First-principles data

compound & space group & system & theory & remark & result \\
\hline
rhodium silicide Rh$_2$Si & Pnma & Si antisite on the Rh site, Rh 4c site with nearest-neighbor Si at 2.39 Å & RPBE + defect scattering theory & not checked against measurements & isotropic average of the dilute-limit defect resistivity per at.% 62.1 μΩ cm per at.% \\
Al(C2H5)2Cp adsorbed on Al-terminated Al3Ta(110) & - & - & RPBE//rev-vdW-DF2 & the same calculation in rev-vdW-DF2 missed its lab check; some starts fell apart, so it may be short-lived & formation energy (against Al(C2H5)2Cp(g)) 0.39 eV; E$_{form}$ (ref. Al(s), CH$_4$(g), H$_2$(g)) 10.13 eV \\
PF$_2$* → PF* + F* on Rh(111) & - & - & rev-vdW-DF2 & not checked against measurements & energy of reaction with all species adsorbed separately 0.37 eV \\
gaseous FeCl2(CO)2⁺ & - & cation of: dicarbonyldichloroiron & ωB97M-V//ωB97X-D3(BJ) & a ground state's spin is unsure & ground state multiplicity M 6 \\
Ge dangling bond back-bonded to two Ge and one O near the Al$_2$O$_3$/Ge(001) interface & - & 0.3 Å into the Ge from interface 2, the lower (001) face of Ge against Al2O3, total charge +1, reaction: Ge-H → bare Ge + H in a nearby bond & HSE06 + transition-state theory with a kT/h prefactor & one path at one site in one model; a route with other bond changes is lower; a carrier stays in the bands, so the reacting atoms have another charge; not checked against measurements & log₁₀ of the forward reaction rate (s⁻¹) including zero-point energy at 125 °C -9.5; log₁₀ of the forward reaction rate (s⁻¹) including zero-point energy at 400 °C -0.1; base-10 logarithm of the reverse rate constant (s⁻¹) including zero-point energy at 125 °C 8.7; base-10 logarithm of the reverse rate constant (s⁻¹) including zero-point energy at 400 °C 10.6 \\
dissociation of adsorbed CH$_3$O into adsorbed HCHO and H on the Al/Co-terminated CoAl(110) surface & - & - & harmonic transition-state theory on rev-vdW-DF2 & this method missed its lab check on barriers & log10 k$_f$(200 °C) in s⁻¹ 5.8; log10 k$_f$(300 °C) in s⁻¹ 7.0; log10 k$_f$(400 °C) in s⁻¹ 7.9; log10 of the reverse reaction rate per site in s⁻¹ at unit coverages and 300 °C 4.4 \\
the gas-phase reaction SiMe3(OSiH3) → SiMe2(OSiH3) + Me & - & - & a collision-limit estimate on PBE0-D3(BJ) & not checked against measurements & upper-bound log10 k(p→∞) at 200 °C, with k in s⁻¹ -23.0; upper-bound log10 k(p→∞) at 300 °C, with k in s⁻¹ -15.7; upper-bound log10 k(p→∞) at 400 °C, with k in s⁻¹ -10.6 \\
bare, unpassivated (001) surface of the C54 polymorph of TiSi$_2$ & - & N atom (bonded to 2 C and Si) of intact adsorbed SiMe2(NMe2)2, areal coverage of 0.64 per square nanometer & r2SCAN+rVV10 & the thin slab distorts; the surface is metastable, as it has a lower form & bonded N–C distance 1.45 Å; bonded N–Si distance 1.73 Å; height relative to the topmost heavy atom of the surface before adsorption 3.1 Å \\
aqueous equilibrium [In(H2O)6]³⁺ + C2H4O7P2⁴⁻ ⇌ [In(C2H5O7P2)(OH)(H2O)3]⁻ + 2 H2O & - & ligand, in any protonation state: 1-hydroxyethane-1,1-diphosphonate & LC-ωPBE-D3(BJ)/SMD//B3LYP-D4 with no outer waters & the same calculation in ωB97M-V/SMD missed its lab check; the method's mean absolute error on like measurements is 8.8 log units & base-10 logarithm of the binding constant K at 25 °C 48.3 \\
gas-phase dissociative electron attachment e⁻ + LaMe2(OH) → LaMe2⁻ + OH & - & - & PBE0-D3(BJ)//ωB97X-D3(BJ) & not checked against measurements & reaction threshold energy from thermochemistry at 0 K 4.41 eV \\
unsupported 6-cation-layer HfO$_2$ (101) slab cleaved from the tetragonal P42/nmc phase & - & indexed on a 3.6 × 3.6 × 5.2 Å cell, bare, doped with 1 Zr for Hf per 45 Å² cell, dopants in the middle layers & one-shot HSE06 on r2SCAN+rVV10 orbitals and geometries & not checked against measurements; the doped film is only metastable; the k-mesh can miss a band edge & ionization energy averaged over both surfaces 7.91 eV; electron affinity χ (two-surface average) 2.02 eV; theoretical bandgap (counting any surface states) 5.89 eV \\
AlN(0001) with 3/4 ML NH$_2$ and 1/4 ML NH$_3$ on the top-layer Al atoms & - & tetrakis(dimethylamido)hafnium adsorbed, supercell area of 1.00 nm² & r2SCAN+rVV10 & not checked against measurements; the polar slab has an unscreened field & molecular adsorption energy (negative if bound) -0.78 eV \\
third intermediate in the aqueous oxidation of the Ge-Si bond of Ge(OH)3-SiH3 (a cluster model of SiGe) by HO2⁻ & - & 3 further explicit waters, etchant at 1 mol/L, multistep oxidation; at this point: with the bond broken and nothing in its place & B3LYP-D4/C-PCM & - & internuclear distance of the scissile Ge–Si bond to the leaving group 4.840 Å \\
amorphous Si3N4 with 4.3 NH2 and 4.3 NH per nm² & - & reaction N-H* + Ru(C6H6)(chd) → N-Ru(C6H6)(chd·H)* (Ru(C6H6)(chd) = (benzene)(1,3-cyclohexadiene)ruthenium) at a full inhibitor layer of acetylacetone (enol) (bound by Hacac + NH2* → C5H7O2* + NH3; 3.4 per nm²), 1.16 nm² cell, gas at 10 Pa & transition-state theory on optB88-vdW//r2SCAN+rVV10 & not checked against measurements; from a constrained structure, not a true saddle; its edge-sharing tetrahedra may be unusually reactive; one patch of a glass that a learned potential made; the slab has a lower form; with estimated vibrations & log10 of the surface reaction rate constant relative to the adsorbed state, k in s⁻¹, T = 250 °C -43.9 \\
GaP(001) 2×2 surface under H coverage & - & reaction CH3(g) + H* → CH4(g) (abstraction by a radical) at a surface P atom, a single H on every dimer, surface cell of 1.18 nm² & r2SCAN+rVV10 & this method missed its lab check on barriers; no saddle was found & activation energy relative to the initial point of the path 0.00 eV; effective energy barrier including the desorption step (largest climb from any state to any later state) 0.16 eV \\
amorphous In-Ga-Zn oxide (In:Ga:Zn = 2:2:1) & - & O atom (bonded to 3 In and 1 Ga; 2.87 Å from the defect) at interstitial H (charge -1; as a hydroxyl; nearest metals Ga at 2.3 Å, In at 2.7 Å, Ga at 2.9 Å, In at 2.9 Å and Ga at 2.9 Å) & r2SCAN & not checked against measurements; a learned potential made the glass; metals trap two of the electrons, and in HSE06 such forms are almost never as stable as charge +1; without the cell's charged background, about 0.2 eV higher per unit of positive charge; with the core hole its sign may differ & ΔE$_B$(O 1s, initial state) with respect to the pristine-film O average -0.11 eV; initial-state chemical shift of the O 1s XPS binding energy from the same atom's defect-free value -0.11 eV \\
silicon & - & Ta in an interstitial position, charge +1, spin 1, about C3v symmetry, nucleus: Si with 4 Si at 2.34 to 2.46 Å and 1 Ta at 2.81 Å, 2.81 Å from the atom with the most spin, mean of 3 alike & HSE06 & the ground state is unsure; sensitive to the k-mesh; the isotropic part lacks core polarization & ²⁹Si isotropic hf coupling (A$_{xx}$ + A$_{yy}$ + A$_{zz}$)/3 1.59 MHz; A$_{dip}$(²⁹Si) (A∥ = A$_{iso}$ + 2A_dip) -2.40 MHz \\
the gas-phase dissociation ZrF(OH)2⁺ → Zr(OH)2 + F⁺ & - & - & ωB97M-V//ωB97X-D3(BJ) & not checked against measurements; a ground state's spin is unsure & D(0 K) 17.64 eV \\
α-quartz silicon dioxide & - & P on the Si site adjacent to an O-site vacancy, total magnetic moment 1 μB for q = +2 and 0 μB for q = +1, metastable configuration at q = +1 & r2SCAN & such barriers missed their lab check, and real ones can be far lower & classical electron-capture energy barrier from the crossing of the configuration-coordinate curves, initial charge +2 1.98 eV \\
trisilylamine adsorbed on W(110), with half a layer of O in threefold hollows (2×1) & - & molecular adsorption, coverage 0.88 nm⁻² & r2SCAN+rVV10 & at best metastable, as a reacted form is lower in r2SCAN+rVV10 & closest bonding distance of adsorbate H to surface W 1.95 Å; largest Δd(Si-H) on adsorption 0.073 Å; largest Δd(Si-N) on adsorption 0.021 Å \\
intermetallic Hf$_5$Ir$_3$ & P6$_3$/mcm & r²SCAN geometry & r2SCAN + spin-orbit coupling + Boltzmann transport with a constant mean free path & the same calculation in r2SCAN missed its lab check; so anisotropic that a polycrystal's value can lie far from the mean & apparent Hall density at T = 295 K based on the magnitude of the average R$_H$ 1.24 ×10²² cm⁻³; Hall mobility at 295 K normalized to a 1 nm mean free path 1.98 cm²/Vs \\
strained Ge(001)-2x1:H (−3.0% in-plane, negative for compression) & - & reaction H* + H* → H2(g) (recombinative desorption) with one atom from each of two neighbouring top atoms that aren't dimerised (GeH-H and GeH-H), surface supercell of 2.41 nm² & HSE06-D3(BJ)//r2SCAN+rVV10 & r2SCAN+rVV10 missed its lab check on barriers; a lower path may exist & activation energy barrier (E$_a$) 2.16 eV; reverse barrier from the adsorbed products 2.20 eV \\
sapphire (aluminium oxide) & - & W on the Al site, neutral defect with 3 unpaired electrons, concentration 1 × 10²⁰ cm⁻³ & r2SCAN + T-matrix and Boltzmann transport & this method missed its lab check; leaves out scattering by the defect's spin or reorientation; may not be converged in the phonon mesh & κ$_{lat}$ perpendicular to c at 300 K 25.5 W/(m·K); lattice contribution to the thermal conductivity in the c direction at 300 K 26.3 W/(m·K) \\
N on O's site in amorphous In-Ga-Zn oxide (In:Ga:Zn = 1:1:4) & - & at an O site originally bonded to Zn at 1.90 Å, Zn at 1.91 Å, In at 2.07 Å & r2SCAN & a learned potential made the glass; not checked against measurements, and a related check on crystals missed; the RPA puts such levels lower in energy; one site in one model; may include the glass's own relaxation; includes a lasting rearrangement of the glass & (-/+) defect level below the bottom of the conduction band 0.76 eV \\
gas-phase oxidative addition of HCl to IrCl₃ to form IrHCl₄ & - & - & ωB97M-V//ωB97X-D3(BJ) & - & transmission coefficient κ (Eckart tunneling, highest TS, 100 °C) 1.5; transmission coefficient κ (Eckart tunneling, highest TS, 200 °C) 1.3; transmission coefficient κ (Eckart tunneling, highest TS, 300 °C) 1.2; transmission coefficient κ (Eckart tunneling, highest TS, 400 °C) 1.1 \\
gas-phase negative ion formation via e⁻ + CF$_3$CHFCHF$_2$ → CHF$_2$CFCF$_3$ + H⁻ & - & parent molecule: 1,1,1,2,3,3-hexafluoropropane & PBE0-D3(BJ)//ωB97X-D3(BJ) & not checked against measurements & reaction threshold energy from thermochemistry at 0 K 3.51 eV \\
*Al(N(CH$_3$)$_2$)3 + *IrF$_6$ → *Al(N(CH$_3$)$_2$)3F + *IrF$_5$ step over the Al–Ir-terminated IrAl (110) facet & - & - & harmonic transition-state theory on rev-vdW-DF2 & this method missed its lab check on barriers; the surface itself rearranges; only an estimate, as no saddle converged & log10 of the forward reaction rate per site in s⁻¹ at unit coverages and 200 °C 13.0; log10 of the forward reaction rate per site in s⁻¹ at unit coverages and 300 °C 13.1; log10 of the forward reaction rate per site in s⁻¹ at unit coverages and 400 °C 13.1 \\
polar orthorhombic (Pca21) HfO$_2$ with Ti on 12.5% of the cation sites & - & (001) film, 0% biaxial strain, Hf$_{28}$Ti$_4$O$_{64}$ SQS cell, single domain, axis 1 = long axis, axis 3 ∥ P (fluorite reference) & PBEsol & not checked against measurements & piezoelectric charge constant d$_{33}$,f of a clamped film, perpendicular to the film plane -5.03 pm/V \\
substitutional tungsten impurity on a host site 0.7 Å below the stepped (321) face of molybdenum & - & - & rev-vdW-DF2 & - & signed vertical distance of W above the clean slab's top atoms -0.75 Å; distance of W from the ideal lattice position 0.01 Å; shortest W–Mo distance 2.59 Å; net charge on tungsten (Bader partitioning) -0.12 e; maximum host-atom displacement 0.02 Å \\
bare monoclinic ZrO2(-111) & - & N atom (in C2H6N; bonded to 2 C, and to Zr of the surface) of the adsorbed product of the step Hf(NMe2)4 → Hf(NMe2)3* + NMe2*, coverage 0.75 per nm² & PBEsol ΔSCF on r2SCAN+rVV10 geometries & its lab check passed, but had no case like this; the product may have lower forms & N 1s BE (vs. E$_{vac}$ of the adsorbate-free surface, one-point calibration to experiment) 402.19 eV \\
the gas-phase abstraction SnCl2 + H → SnCl + HCl & - & - & ωB97X-D3(BJ) & - & activation entropy ΔS‡ at 298 K and 1 bar for the doublet pathway from isolated reactants -90.0 J/(mol K); zero-point energy correction to the activation enthalpy from separated reactants (doublet pathway) 8.9 kJ mol⁻¹ \\
the gas-phase dissociative ionization e⁻ + Mg(NEtMe)(OH) → Mg(NEtMe)⁺ (rearranged) + OH + 2 e⁻ & - & - & PBE0-D3(BJ)//ωB97X-D3(BJ) & not checked against measurements & reaction threshold energy from thermochemistry at 0 K 11.14 eV \\